the gas-phase dissociative ionization e⁻ + SeHCl → SeH⁺ + Cl + 2 e⁻
functional: CCSD(T)//ωB97X-D3(BJ)
remark: not checked against measurements
thermodynamic energy threshold E_thr at 0 K: 12.20 eV

gas-phase dissociative electron attachment e⁻ + ZrCpBr3 → ZrBr3 + Cp⁻
functional: B2GP-PLYP-D3(BJ)//ωB97X-D3(BJ)
remark: not checked against measurements
thermodynamic energy threshold E_thr at 0 K: 2.66 eV

gas-phase dissociative ionization e⁻ + Zn(allyl)Me → ZnMe⁺ + allyl + 2 e⁻
functional: CCSD(T)//ωB97X-D3(BJ)
remark: not checked against measurements
thermodynamic energy threshold E_thr at 0 K: 9.84 eV

gas-phase dissociative electron attachment e⁻ + SiH2(iPr) → SiH2⁻ + iPr
functional: B2GP-PLYP-D3(BJ)//ωB97X-D3(BJ)
remark: not checked against measurements
thermodynamic energy threshold E_thr at 0 K: 1.44 eV

the gas-phase dissociative electron attachment e⁻ + CF3Cl → CF3⁻ + Cl
functional: ωB97M-V//ωB97X-D3(BJ)
remark: not checked against measurements
thermodynamic energy threshold E_thr at 0 K: 1.94 eV

neutral loss of CO on electron ionization of gaseous Ru(CO)(NH3) (products: Ru(NH3)⁺ + CO + 2 e⁻)
functional: PBE0-D3(BJ)//ωB97X-D3(BJ)
remark: not checked against measurements
thermodynamic energy threshold E_thr at 0 K: 8.60 eV

neutral loss of NH2 on electron ionization of gaseous Te(NH2)2 (products: Te(NH2)⁺ + NH2 + 2 e⁻)
functional: r2SCAN-D4//ωB97X-D3(BJ)
remark: not checked against measurements; a ground state's spin is unsure
thermodynamic energy threshold E_thr at 0 K: 10.20 eV

process AlH2Cl(g) + e⁻ → AlH2(g) + Cl⁺(g) + 2e⁻
functional: CCSD(T)//ωB97X-D3(BJ)
remark: not checked against measurements
thermodynamic energy threshold E_thr at 0 K: 18.04 eV